First-principles data

Crystal & Symmetry & System & Method & Remark & Result \\
\hline
m-hafnium oxide & - & lithium–nitrogen defect pair (Li$_\text{i}$–N$_\text{O}$), charge -1, spin 1/2, on the O site with 4 Hf at a mean 2.20 Å, about C1 symmetry, nucleus: O with 1 Li at 2.03 Å and 4 Hf at 2.14 to 2.30 Å, 3.93 Å from the atom with the most spin & DD-PBE0 on HSE06 geometries & this charge is never the stable one & isotropic ¹⁷O hyperfine coupling a -7.09 MHz; axial ¹⁷O hyperfine coupling b (A∥ = a + 2b) -3.93 MHz; quadrupole coupling eQVzz/h of ¹⁷O 1.04 MHz; net spin on the atom (in its Voronoi cell) 0.031 electrons \\
ordered Hf$_{0.5}$Zr$_{0.5}$O$_{2}$ & Pc & titanium–carbon defect pair (Ti$_\text{Hf}$–C$_\text{O}$), polar orthorhombic phase, Hf and Zr in alternate (001) planes, charge -1, spin 1/2, on the O site with 2 Hf and 1 Zr at a mean 2.11 Å, about C1 symmetry, nucleus: O with 2 Zr at 2.03 to 2.15 Å and 1 Hf at 2.11 Å, 2.93 Å from the atom with the most spin & DD-PBE0 on HSE06 geometries & this charge is never the stable one & isotropic ¹⁷O hyperfine coupling a -8.45 MHz; axial ¹⁷O hyperfine coupling b (A∥ = a + 2b) -2.76 MHz; quadrupole coupling eQVzz/h of ¹⁷O 1.61 MHz; net spin on the atom (in its Voronoi cell) 0.017 electrons \\
beta-gallium oxide & - & rhodium-for-gallium substitution, charge +1, spin 1/2, on the Ga site with 6 O at a mean 2.00 Å, about Cs symmetry, nucleus: O with 2 Ga at 1.88 Å and 1 Rh at 1.93 Å, 1.93 Å from the atom with the most spin & r²SCAN on HSE06 geometries & in a test radical the isotropic part was over 25% off the all-electron value & isotropic ¹⁷O hyperfine coupling a -25.8 MHz; axial ¹⁷O hyperfine coupling b (A∥ = a + 2b) -27.4 MHz \\
monoclinic zirconia & - & platinum-for-zirconium substitution, charge -3, spin 1/2, about C1 symmetry, nucleus: O with 3 Zr at 2.03 to 2.25 Å, 5.02 Å from the atom with the most spin & r²SCAN on HSE06 geometries & this charge is never the stable one; in a test radical the isotropic part was over 25% off the all-electron value & isotropic ¹⁷O hyperfine coupling a -2.84 MHz; axial ¹⁷O hyperfine coupling b (A∥ = a + 2b) -1.05 MHz \\
tetragonal germanium dioxide & - & iridium-for-germanium substitution, charge +1, spin 1, about D2h symmetry, nucleus: O with 2 Ge at 1.91 Å and 1 Ir at 1.92 Å, 1.92 Å from the atom with the most spin, mean of 2 alike & HSE & - & isotropic ¹⁷O hyperfine coupling a -3.35 MHz; axial ¹⁷O hyperfine coupling b (A∥ = a + 2b) -7.80 MHz; quadrupole coupling eQVzz/h of ¹⁷O 7.02 MHz; field-gradient asymmetry η 0.45; net spin on the atom (in its Voronoi cell) 0.123 electrons; net s spin on the atom (in its PAW sphere) 0.001 electrons \\
α-alumina & - & technetium-for-aluminum substitution, charge +3, spin 1/2, about C1 symmetry, nucleus: O with 1 Tc at 1.84 Å and 3 Al at 1.93 to 2.16 Å, 1.84 Å from the atom with the most spin & DD-PBE0 on HSE06 geometries & - & isotropic ¹⁷O hyperfine coupling a -4.30 MHz; axial ¹⁷O hyperfine coupling b (A∥ = a + 2b) -15.7 MHz; quadrupole coupling eQVzz/h of ¹⁷O -3.01 MHz; net spin on the atom (in its Voronoi cell) 0.063 electrons \\
wurtzite ZnO & P63mc & Ir on Zn's site, charge +1, spin 1, about Cs symmetry, nucleus: O with 3 Zn at 1.96 to 1.99 Å and 1 Ir at 2.14 Å, 2.14 Å from the atom with the most spin & PBEsol on HSE06 geometries & - & isotropic ¹⁷O hyperfine coupling a -50.7 MHz; axial ¹⁷O hyperfine coupling b (A∥ = a + 2b) -8.23 MHz; quadrupole coupling eQVzz/h of ¹⁷O 2.45 MHz; net spin on the atom (in its Voronoi cell) 0.204 electrons \\
α-quartz silica & P3$_{2}$21 & zirconium–zirconium defect pair (Zr$_\text{Si}$–Zr$_\text{Si}$), charge -1, spin 1/2, about C1 symmetry, nucleus: O with 1 Si at 1.58 Å and 1 Zr at 1.97 Å, 3.69 Å from the atom with the most spin & r²SCAN on HSE06 geometries & a lower, rearranged state exists; in a test radical the isotropic part was over 25% off the all-electron value & isotropic ¹⁷O hyperfine coupling a -25.1 MHz; axial ¹⁷O hyperfine coupling b (A∥ = a + 2b) -3.48 MHz \\
rutile tin dioxide & - & osmium-for-tin substitution, charge +3, spin 1/2, about D2h symmetry, nucleus: O with 3 Sn at 2.05 to 2.08 Å, 3.61 Å from the atom with the most spin, mean of 4 alike & DD-PBE0 on HSE06 geometries & - & isotropic ¹⁷O hyperfine coupling a -0.96 MHz; axial ¹⁷O hyperfine coupling b (A∥ = a + 2b) -0.83 MHz; quadrupole coupling eQVzz/h of ¹⁷O 6.68 MHz; net spin on the atom (in its Voronoi cell) 0.003 electrons \\
C & Fd-3m & Al on C's site next to O on C's site, charge -2, spin 1/2, about C1 symmetry, nucleus: O with 1 C at 1.29 Å and 1 Al at 1.64 Å, part of the defect, 1.88 Å from the atom with the most spin & HSE & - & isotropic ¹⁷O hyperfine coupling a -220 MHz; axial ¹⁷O hyperfine coupling b (A∥ = a + 2b) -15.4 MHz; quadrupole coupling eQVzz/h of ¹⁷O -9.92 MHz; field-gradient asymmetry η 0.41; net spin on the atom (in its Voronoi cell) 0.115 electrons; net s spin on the atom (in its PAW sphere) 0.024 electrons \\
bixbyite In2O3 & Ia-3 & Mg on In's site next to N on O's site, charge +2, spin 1, on the In site with 6 O at a mean 2.19 Å, about C1 symmetry, nucleus: O with 4 In at 2.16 to 2.23 Å, 2.84 Å from the atom with the most spin & DD-PBE0 on HSE06 geometries & - & isotropic ¹⁷O hyperfine coupling a -4.26 MHz; axial ¹⁷O hyperfine coupling b (A∥ = a + 2b) -1.89 MHz; quadrupole coupling eQVzz/h of ¹⁷O -1.05 MHz; net spin on the atom (in its Voronoi cell) 0.030 electrons \\
InGaZnO4 & P2/m & Li on Zn's site next to Zn on Ga's site, Ga and Zn ordered in rows, charge +1, spin 3/2, about C1 symmetry, nucleus: O with 1 Ga at 1.91 Å, 1 Li at 1.97 Å and 1 Zn at 2.03 Å, with the most spin & PBEsol on HSE06 geometries & - & isotropic ¹⁷O hyperfine coupling a -7.39 MHz; axial ¹⁷O hyperfine coupling b (A∥ = a + 2b) -26.3 MHz; quadrupole coupling eQVzz/h of ¹⁷O -7.05 MHz; net spin on the atom (in its Voronoi cell) 0.534 electrons \\
magnesium oxide & Fm$\bar{3}$m & silver-for-magnesium substitution, charge +1, spin 1, about Oh symmetry, nucleus: O with 5 Mg at 2.11 to 2.13 Å and 1 Ag at 2.15 Å, 2.15 Å from the atom with the most spin, mean of 6 alike & DD-PBE0 on HSE06 geometries & - & isotropic ¹⁷O hyperfine coupling a -27.9 MHz; axial ¹⁷O hyperfine coupling b (A∥ = a + 2b) -16.8 MHz; quadrupole coupling eQVzz/h of ¹⁷O -4.73 MHz; net spin on the atom (in its Voronoi cell) 0.188 electrons \\
sinoite (disilicon dinitride oxide) & - & phosphorus–fluorine defect pair (P$_\text{Si}$–F$_\text{O}$), charge +1, spin 1/2, about C1 symmetry, nucleus: O with 2 Si at 1.61 to 1.63 Å, 2.98 Å from the atom with the most spin & r²SCAN on HSE06 geometries & in a test radical the isotropic part was over 25% off the all-electron value & isotropic ¹⁷O hyperfine coupling a -6.83 MHz; axial ¹⁷O hyperfine coupling b (A∥ = a + 2b) -2.97 MHz \\
HfSiO4 & I41/amd & F on O's site next to Si on Hf's site, charge +2, spin 1/2, about C1 symmetry, nucleus: O with 2 Si at 1.71 to 1.77 Å and 1 Hf at 2.56 Å, 2.64 Å from the atom with the most spin & DD-PBE0 on HSE06 geometries & - & isotropic ¹⁷O hyperfine coupling a -10.9 MHz; axial ¹⁷O hyperfine coupling b (A∥ = a + 2b) -4.52 MHz; quadrupole coupling eQVzz/h of ¹⁷O -6.65 MHz; net spin on the atom (in its Voronoi cell) 0.024 electrons \\
zircon (ZrSiO$_{4}$) & - & aluminum–aluminum defect pair (Al$_\text{Si}$–Al$_\text{Si}$), charge -1, spin 1/2, about Cs symmetry, nucleus: O with 1 Al at 1.81 Å and 2 Zr at 2.22 to 2.34 Å, with the most spin & r²SCAN on HSE06 geometries & this charge is never the stable one; in a test radical the isotropic part was over 25% off the all-electron value & isotropic ¹⁷O hyperfine coupling a -76.3 MHz; axial ¹⁷O hyperfine coupling b (A∥ = a + 2b) -97.8 MHz \\